DFT results

HSE06 predicts that Ca₄Sc₂Ga₄O₁₃ in No. 121 (remark: doubtful: it includes the strain energy of another functional's geometry) has a formation energy referenced to the I-43m phases of Ca₄Sc₆O₁₃ and Ca₄Ga₆O₁₃ of 3.982 meV/atom.